Formula	Symmetry	Method	Remark	Mass density [g/cc]
Ba3SnO4	Pmn21	r2SCAN meta-GGA	-	6.10
Ba2CuO6U	I4/mmm	r2SCAN meta-GGA	-	7.51
LaNb3O9	C2/m	r2SCAN meta-GGA	-	5.07
Ba4ZrTi3O12	I4mm	r2SCAN meta-GGA	-	6.06
BaIn2Mg4	P42/mnm	r2SCAN meta-GGA	elastically unstable	3.99
O13Re2Sb4	P-1	r2SCAN+rVV10	-	6.00
SrLaAuTeSe2	Cmcm	r2SCAN+rVV10	elastically unstable	6.69
beta-AlF6K3	-	r2SCAN meta-GGA	-	2.84